Computed values

Pt3Zr5 (P63/mcm)
functional: DFT (r2SCAN)
permittivity at 633 nm (ε1): 4.8
permittivity at 633 nm (ε2): 22